| Formula | Space group | Case | Functional | Result |
|---|---|---|---|---|
| NbW₂Mo | P2/m | +2% isotropic strain within the (001) plane | DFT-PBE | average DOS within approximately ±0.2 eV of the Fermi level 0.434 states/eV per atom; Fermi velocity averaged over the Fermi surface 7.451 10⁵ m/s; strain energy per atom 16.61 meV/atom; average in-plane stress (tensile positive) 7.972 GPa |
| TaSnS₂Se₂ | C2/m | same cell size and shape as TaPtS₂Se₂ | DFT (LDA) | average DOS within approximately ±0.2 eV of the Fermi level 0.334 states/eV per atom |